Calculated properties

crystal	space group	system	method	result
Hf3InO	Cmcm	-	r2SCAN, from the optical spectrum	plasma energy of the free electrons 3.02 eV
monoclinic Ca2 In1 O6 Ru1	C2/m	-	HSE06	calculated band gap 2.42 eV
monoclinic wolframite scandium orthoniobate	-	-	r2SCANh	electronic permittivity 4.70; lowest optical vibration at Γ 143 cm⁻¹; highest vibration at Γ, with the longitudinal shift 867 cm⁻¹
trigonal Cd2 S1 Se1	P3m1	-	HSE06	calculated least direct gap 1.69 eV; density 5.13 g/cm³; energy above competing phases 8 meV/atom
trigonal C1 Ho2 N2 O2	P-3m1	element: C, hole: whole	r2SCAN, with a whole hole	first inflection of the C K edge with a whole hole 287.6 eV; first peak of the C K edge with a whole hole 288.0 eV; cross-section at the first peak of the C K edge with a whole hole 14.345 Mb; tallest peak of the C K edge with a whole hole 288.0 eV
cubic Ag3 Ta1 Te4	P-43m	-	r2SCAN+rVV10	lowest optical vibration at Γ 34 cm⁻¹; highest vibration at Γ, with the longitudinal shift 201 cm⁻¹; polar coupling factor 1/ε∞ − 1/ε0 0.0102
orthorhombic Al4 Ga2 O10	Pnnm	-	r²SCAN	net magnetic moment 0.00 μB/atom
tetragonal Ca1 Cu2 O4	I4_1/a	-	r²SCAN	formation energy -1.50 eV/atom
Cd2AuGaSe4	Cm	-	HSE06 with spin-orbit coupling where it matters, at 300 K	density-of-states mass of the electrons in HSE06 0.11 mₑ
triclinic O11 Sb4 Ta2	P-1	-	r²SCAN	density 6.78 g/cm³; energy above competing phases 42 meV/atom; cohesive energy 5.45 eV/atom
CdP2	P63/mmc	-	Boltzmann transport in two models of scattering (r2SCAN's bands fitted to HSE06's, with spin-orbit coupling)	two-signed Seebeck coefficient at 600 K -20 μV/K
monoclinic Ag1 Au1 O2	P2_1/c	-	r²SCAN	net magnetic moment 0.00 μB/atom